- CoCl2 + AlI3 → CoClI + AlClI2 (gas-phase ligand exchange): ωB97X-D3(BJ) internuclear separation of the reacting Co–Cl bond in the first reactant 2.09 Å, Co–Cl Mayer bond order in the first reactant (reacting bond) 1.13, q_Hirshfeld(Co) in the first reactant 0.44 e, bond distance d(Al–I) (reactant 2, reacting bond) 2.43 Å, Mayer bond order (MBO) of the reactive Al–I bond in the second reactant 1.29, Hirshfeld partial charge on the Al atom of the second reactant 0.35 e